Simulation summary

tetragonal SrRh2O4 [I4_1]; r²SCAN; magnetisation: 0.25 T; spin polarisation at Fermi level: -83 %
trigonal CrVWO6 [P-31c]; r²SCAN + spin-orbit coupling; magnetic anisotropy constant: -0.35 MJ/m³; magnetic anisotropy energy: -0.10 meV per magnetic atom
β-MnO2 [P42/mnm], at 300 K; r²SCAN+U; four phonon percent of heat carrying phonons scattering: 4
monoclinic Ca8Bi3Sb3 [C2]; r²SCAN+rVV10; rms displacement along one axis at 0 K (Ca): 0.056 Å; rms displacement along one axis at 0 K (Bi): 0.038 Å; rms displacement along one axis at 0 K (Sb): 0.042 Å
SnB2O3F2 [P31m], N on O's site, in the growth that favours it most; r²SCAN+rVV10 with HSE06 band edges (remark: further charges may be stable); formation energy with Fermi level in mid gap: 1.07 eV
amorphous Ti0.7Sn0.3O2 on 4H-SiC; r²SCAN (remark: a learned potential made the glass); insulator density: 4.020 g/cm³; insulator's optical permittivity: 4.193
rhombohedral Sb2TeSe2 (0001) on top of rhombohedral B (01-12); r²SCAN+rVV10 with HSE06 band edges (remark: this method missed its lab check); valence offset (film less substrate): 0.21 eV
tetragonal AgCuZnSiTe4 [I-4]; GW (G₀W₀@r²SCAN); computed band gap: 1.07 eV
Lu5GaS9 [P-1], Mn on Ga's site, in the growth that favours it most; r²SCAN with HSE06 band edges; formation energy with Fermi level in mid gap: 0.67 eV
orthorhombic W2RhPt [Cmmm]; r²SCAN; field gradient Vzz (W): 5.24 ×10²¹ V/m²; field gradient's asymmetry (W): 0.08; field gradient Vzz (Pt): -14.4 ×10²¹ V/m²; field gradient's asymmetry (Pt): 0.77
TaN (11-20) (P-62m) on hexagonal BaAgSb (11-20); r²SCAN+rVV10 with HSE06 band edges (remark: this method failed a lab check: a barrier's change between two metals on one substrate); hole barrier: -0.20 eV
chalcopyrite AgGaS2 [I-42d]; r²SCAN; hole polaron mass: 0.97 m_e
cubic IrAs3 [Im-3]; GW (G₀W₀@r²SCAN); computed least direct gap: 0.65 eV; quasiparticle weight at valence top: 0.77; quasiparticle weight at conduction bottom: 0.75; computed band gap with spin-orbit coupling: 0.68 eV; computed least direct gap with spin-orbit coupling: 0.68 eV
trigonal La6ZnGe2S14 [P3], valence-band holes; HSE06 + spin-orbit coupling; highest power factor over relaxation time (600 K): 11 ×10¹⁰ W/(m K² s); highest power factor over relaxation time (900 K): 17 ×10¹⁰ W/(m K² s)
trigonal RhCu2 [P-3m1]; r²SCAN + spin-orbit coupling; orbital moments (spins along c, Rh): 0.010 μB; orbital moments (spins along a, Rh): 0.048 μB
monoclinic K3PaPu2S6 [C2/m]; HSE; computed band gap: 0.44 eV
Pt3Sn (111)/LaOBr (001); r²SCAN+rVV10; spacing: 3.14 Å
InAl2Sb3 [Cc], Sb on In's site; DD-RSH-CAM (remark: further charges may be stable); transition level above valence band (+2/+1): 0.48 eV
tetragonal ScNbCoRu [P4mm]; r²SCAN + spin-orbit coupling; orbital moments (spins along c, Ru): -0.002 μB; orbital moments (spins along a, Sc): -0.006 μB
La4CoSb [P21/m]; r²SCAN; field gradient Vzz (Co): -7.85 ×10²¹ V/m²; field gradient's asymmetry (Co): 0.66; quadrupole coupling size (Co): 79.8 MHz; highest NQR line (Co): 16.3 MHz; field gradient Vzz (Sb): -6.32 ×10²¹ V/m²; field gradient's asymmetry (Sb): 0.03
tetragonal Zr2Rh2Au [P4/mbm]; r²SCAN; field gradient Vzz (Au): 34.5 ×10²¹ V/m²; field gradient's asymmetry (Au): 0.00; quadrupole coupling size (Au): 457 MHz; highest NQR line (Au): 228 MHz
orthorhombic CuCoPtS4 [Imma]; HSE06 + spin-orbit coupling; undoped conductivity over relaxation time (a, 600 K): 0.00013 ×10¹⁸ per Ω m s; undoped conductivity over relaxation time (a, 900 K): 0.011 ×10¹⁸ per Ω m s; undoped conductivity over relaxation time (b, 600 K): 0.00012 ×10¹⁸ per Ω m s; undoped conductivity over relaxation time (b, 900 K): 0.011 ×10¹⁸ per Ω m s; undoped conductivity over relaxation time (c, 600 K): 0.00011 ×10¹⁸ per Ω m s; undoped conductivity over relaxation time (c, 900 K): 0.010 ×10¹⁸ per Ω m s
monoclinic Pd8Au2Al [C2/m], Mössbauer signal from 197Au nuclei; r²SCAN; quadrupole splitting (Au): -0.16 mm/s; field gradient Vzz (Au): -1.35 ×10²¹ V/m²; field gradient's asymmetry (Au): 0.91
rhombohedral Fe3Co2Rh2 [R-3m]; r²SCAN + spin-orbit coupling; magnetic anisotropy constant: -0.25 MJ/m³; magnetic anisotropy energy: -0.027 meV per magnetic atom